Computed values

## NTi [Fm-3m], Mo hopping between interstitial positions
r²SCAN results
QB(Mo, TS) from Bader charge analysis: 0.85 e
Mo magnetic moment at the saddle point: 0.0 μ_B
saddle-point relaxation volume: 26.5 Å³
nearest molybdenum-nitrogen distance at the transition state: 1.84 angstrom
nearest molybdenum-titanium distance at the transition state: 2.19 angstrom

## isolated neutral Rb–Rb atom pair, pair energy minus the sum of the isolated-atom energies, lowest state found
scalar-relativistic CCSD(T) results
remark: not checked against measurements
interaction energy ΔE_int at 0.7 Å: 694.0 eV
interaction energy ΔE_int at 0.8 Å: 440.1 eV
interaction energy ΔE_int at 0.9 Å: 294.4 eV
interaction energy ΔE_int at 1 Å: 202.7 eV
interaction energy ΔE_int at 1.1 Å: 141.7 eV
interaction energy ΔE_int at 1.2 Å: 101.0 eV

## the gas-phase reaction B(tBu)Cl2 → BHCl2 + Me2C=CH2
PBE0-D3(BJ) results
remark: not checked against measurements
enthalpy of reaction at 298 K: 125.7 kJ/mol
entropy change of the reaction at 298 K and 1 bar: 167 J/(mol K)

## dissociative electron attachment to gas-phase RhBr(CO)2 producing RhBr(CO)⁻ and CO
CCSD(T)//ωB97X-D3(BJ) results
remark: not checked against measurements
thermodynamic threshold energy at 0 K: -1.05 eV

## amorphous In-Ga-Zn oxide (In:Ga:Zn = 4:2:3), O atom (bonded to 1 In, 1 Ga and 1 Zn; 3.42 Å from the defect) at interstitial H (charge +1; as a hydroxyl; nearest metals Zn at 2.3 Å, Zn at 2.6 Å, Zn at 2.7 Å, In at 2.8 Å and In at 2.8 Å)
HSE06 on r2SCAN geometries results
remark: such values missed their lab check; a learned potential made the glass
NQCC C_Q for ¹⁷O: 5.15 MHz

## surface-fluorinated wurtzite ZnO(10-10), θ(F) = 11.9 nm⁻², ligand transfer F* + AlH(CH3)2 → H* + AlF(CH3)2, which hands H to a top Zn atom (originally bonded to 4 F and 1 O), 1.34 nm² slab cell
rev-vdW-DF2//r2SCAN+rVV10 results
remark: not checked against measurements; the surface is metastable, as it has a lower form
ΔE_ads before reaction (negative if bound): -1.80 eV
reaction energy from the separated reactants to the separated products: -0.88 eV
reaction energy from the separated reactants to the adsorbed products, before desorption: -2.45 eV
E_des of the gaseous product: 1.57 eV
reaction energy ΔE = E(separated products) − E(separated reactants), lowest-energy surface structure found: -0.97 eV

## SiH3Cl(ads) on Si-terminated t-MoSi2(112) (F precoverage = 14.5 nm⁻²), slab cell with a surface area of 1.24 nm²
rev-vdW-DF2 results
remark: the surface itself rearranges; the layer has a lower arrangement that the search missed; may include a further rebuilding of the surface
net adsorbate charge (Bader partitioning of the electron density): 0.06 e
adsorption-induced work function change: -0.33 eV
highest harmonic vibrational frequency of the adsorbate: 2211 cm⁻¹

## amorphous oxide with a metal composition of In:Ga:Zn = 3:1:2, O atom (bonded to 4 In; 3.14 Å from the defect) at an O vacancy holding one H (charge +1; as H on metal; the missing O was bonded to 3 In and 1 Zn; nearest metals Zn at 2.0 Å, In at 2.2 Å, In at 2.5 Å, In at 2.5 Å and In at 3.6 Å)
HSE06 on r2SCAN geometries results
remark: such values missed their lab check; a learned potential made the glass
NQCC C_Q for ¹⁷O: 2.63 MHz

## InH2(OH) → InH(OH) + H (gas phase)
ωB97M-V//ωB97X-D3(BJ) results
remark: not checked against measurements
BDE(0 K): 2.97 eV

## single gas-phase pair of neutral Te and Lu atoms, lowest-lying state found, classical elastic scattering, repulsive part of the interaction, vs. relative kinetic energy
scalar-relativistic LDA results
remark: not checked against measurements
momentum-transport cross section for collisions at 100 eV: 5.60 Å²
momentum-transport cross section for collisions at 300 eV: 3.59 Å²
momentum-transport cross section for collisions at 1000 eV: 2.04 Å²
momentum-transport cross section for collisions at 3000 eV: 1.15 Å²

## EI fragmentation Ni(CO)2(OH2) + e⁻ → [H2O]⁺ + Ni(CO)2 + 2e⁻ (gas phase)
CCSD(T)//ωB97X-D3(BJ) results
remark: not checked against measurements; some of this molecule's thresholds have a large triples correction
thermodynamic threshold energy at 0 K: 13.19 eV

## dried amorphous SiO2 substrate with exposed, strained silicon sites and 1.4 × 10¹⁴ free OH groups per cm², Hf atom (in Cl3Hf; bonded to 3 Cl, and to O of the surface) of the adsorbed product of the step O-H* + HfCl4 → O-HfCl3* + HCl, surface concentration Γ = 0.69 nm⁻²
PBEsol ΔSCF on r2SCAN+rVV10 geometries results
remark: its lab check passed, but had no case like this; one small patch, and a learned potential made the glass; the surface is metastable, as it has a lower form; its calibration, in a metal, may not carry over; the product may have lower forms; less sure for a transition metal in a compound
Hf 4f7/2 binding energy (referenced to the vacuum level of the adsorbate-free surface, calibrated to one measured line): 22.95 eV

## Cl interstitial in amorphous In-Ga-Zn-O (In:Ga:Zn = 1:3:2), at a site where it rests at charge -1 as a chloride ion, with Cl bonded to Ga at 2.52 Å, Ga at 2.59 Å, Zn at 2.67 Å, Fermi level at the conduction band minimum, against ½Cl2
r²SCAN results
remark: a learned potential made the glass; not checked against measurements; one site in one model
formation energy in charge state -1: -0.90 eV

## amorphous oxide with a metal composition of In:Ga:Zn = 1:1:2, Zn atom (bonded to 4 O; 3.92 Å from the defect) at interstitial H (charge -1; as a hydroxyl; nearest metals Zn at 2.3 Å, Zn at 2.4 Å, In at 2.5 Å, Zn at 2.8 Å and Zn at 3.1 Å)
HSE06 on r2SCAN geometries results
remark: such values missed their lab check; a learned potential made the glass; metals trap two of the electrons, and in HSE06 such forms are almost never as stable as charge +1; the sign means little, as η is near 1
⁶⁷Zn quadrupole coupling C_Q (eQV_zz/h): -17.7 MHz

## lone Ir adatom on 1.5% biaxially compressed W(110)
PBEsol results
remark: not checked against measurements
lowest-barrier direction's hop activation energy: 0.933 eV

## dissociation of adsorbed CH3C(O)2CHC(CH3)O into adsorbed acetylacetonate and adsorbed O on Mo(111), acac: acetylacetonate
optB88-vdW//rev-vdW-DF2 results
remark: not checked against measurements
ΔrE for separately adsorbed species: -0.72 eV